{"compound": "IrO₂", "space_group": "#205", "system": "+2% biaxial strain in (111), no Poisson relaxation", "method": "PBEsol", "average nearest-neighbor distance [angstrom]": 2.008, "minimum first-shell coordination distance d_min of Ir [angstrom]": 2.002, "maximum first-shell Ir–neighbour separation r_max [angstrom]": 2.028}
{"compound": "TaWTiN3", "space_group": "P-6", "system": "on the lattice of TaWMoN3", "method": "PBEsol", "average nearest-neighbor distance [angstrom]": 2.061, "mean distance between the titanium site and the 6 closest atoms [angstrom]": 2.138}
{"compound": "Hf₃Nb₃CN₅", "space_group": "#156", "system": "constrained to the Hf₃Mo₃CN₅ lattice", "method": "PBE", "average nearest-neighbor distance [angstrom]": 2.212, "mean distance between the niobium site and the 6 closest atoms [angstrom]": 2.222}
{"compound": "Pb2SnSe2Te", "space_group": "I4mm", "system": "-2.25% uniaxial strain along [100], other dimensions held", "method": "PBEsol", "average nearest-neighbor distance [angstrom]": 2.990, "minimum first-shell coordination distance d_min of Se [angstrom]": 2.945, "maximum first-shell Se–neighbour separation r_max [angstrom]": 3.199}
{"compound": "AgGaOS", "space_group": "#25", "system": "-3.6% biaxial strain in (010), no Poisson relaxation", "method": "PBEsol", "average nearest-neighbor distance [angstrom]": 2.051, "minimum first-shell coordination distance d_min of S [angstrom]": 2.232, "maximum first-shell S–neighbour separation r_max [angstrom]": 2.442}
{"compound": "Mo3S4Se2", "system": "sheet, -0.5% biaxial strain in its plane", "method": "LDA", "average nearest-neighbor distance [angstrom]": 2.400, "vertical distance between the top and bottom atoms [angstrom]": 3.281, "minimum first-shell coordination distance d_min of Se [angstrom]": 2.494, "maximum first-shell Se–neighbour separation r_max [angstrom]": 2.498}
{"compound": "ordered Sn₀.₂Si₀.₈C", "space_group": "#119", "system": "+1.8% [100]/[001] shear strain", "method": "PBE", "average nearest-neighbor distance [angstrom]": 1.927, "minimum first-shell coordination distance d_min of Sn [angstrom]": 2.126, "maximum first-shell Sn–neighbour separation r_max [angstrom]": 2.145}
{"compound": "Ba₂PbSnO₆", "space_group": "#123", "system": "+1% biaxial strain in (001), no Poisson relaxation", "method": "r²SCAN", "average nearest-neighbor distance [angstrom]": 2.268, "minimum first-shell coordination distance d_min of Pb [angstrom]": 2.129, "maximum first-shell Pb–neighbour separation r_max [angstrom]": 2.186}
{"compound": "ordered Sn₀.₅Ge₀.₅S₀.₂₅Se₀.₇₅", "space_group": "#6", "system": "+1.5% [001]/[100] shear strain", "method": "r²SCAN+rVV10", "average nearest-neighbor distance [angstrom]": 2.582, "minimum first-shell coordination distance d_min of Se [angstrom]": 2.525, "maximum first-shell Se–neighbour separation r_max [angstrom]": 2.802}
{"compound": "zinc blende ZnSe", "space_group": "#216", "system": "+2% biaxial strain in (111), no Poisson relaxation", "method": "PBE", "average nearest-neighbor distance [angstrom]": 2.503, "minimum first-shell coordination distance d_min of Se [angstrom]": 2.503, "maximum first-shell Se–neighbour separation r_max [angstrom]": 2.522}
{"compound": "Mg₄PdZn", "space_group": "#12", "system": "uniaxially strained by +1% along [010], zero transverse strain", "method": "PBE", "average nearest-neighbor distance [angstrom]": 2.778, "minimum first-shell coordination distance d_min of Pd [angstrom]": 2.761, "maximum first-shell Pd–neighbour separation r_max [angstrom]": 2.776}
{"compound": "ordered Zr₀.₅Ti₀.₅N", "space_group": "#123", "system": "-2.4% biaxial strain in (001), no Poisson relaxation", "method": "PBEsol", "average nearest-neighbor distance [angstrom]": 2.153, "minimum first-shell coordination distance d_min of Zr [angstrom]": 2.153, "maximum first-shell Zr–neighbour separation r_max [angstrom]": 2.200}